Computed values

According to r2SCAN meta-GGA, the 237Np Mössbauer spectrum of Np2Ir3Zn (space group R-3m) has an isomer shift (IS) at the Np site relative to NpAl2 of -10 mm/s.
At the r2SCAN meta-GGA level, the Mössbauer hyperfine parameters of 237Np in rhombohedral CsNpI6 (space group No. 166) shows an isomer shift (IS) at the Np site relative to NpAl2 of 0.00 mm/s.
According to r2SCAN+rVV10, the Mössbauer hyperfine parameters of 237Np in monoclinic KLiNpTe3 (space group No. 11) has an isomer shift (IS) at the Np site relative to NpAl2 of 7 mm/s.
At the r2SCAN meta-GGA level, the Mössbauer hyperfine parameters of 237Np in monoclinic Rb2NpCl4F2 (space group No. 12) shows an isomer shift (IS) at the Np site relative to NpAl2 of -6 mm/s.